Computed values

transition-state theory on rev-vdW-DF2//r2SCAN+rVV10 (no better than guessing on published processes) run on bare NiSi(010), in the setting Pnma, whose b is the shortest axis versus amorphous SiO2 with 4.1 OH per nm², initial uptake of tricarbonyl(trimethylenemethane)ruthenium after the inhibitor aniline (100 Pa; a layer with a one-molecule gap in each cell wherever it stays), 10 Pa precursor partial pressure (remark: this method missed its lab check on sticking probabilities; first steps on ideal surfaces, not a film's selectivity; one patch of a glass that a learned potential made; the limits are for a further step that takes 1 s or no time; the reference surface relaxed to a lower form; the slab has a lower form; this approach missed its lab check on selectivity; uptake on NiSi(010) is rough) finished: lower bound on log10 of the NiSi(010):SiO2 uptake-rate ratio at 250 °C = -1.3, lower bound on log10 of the NiSi(010):SiO2 uptake-rate ratio at 350 °C = -3.2, log10 of the NiSi(010)/SiO2 uptake rate ratio, upper limit, at 250 °C = 1.1, log10 of the NiSi(010)/SiO2 uptake rate ratio, upper limit, at 350 °C = 3.3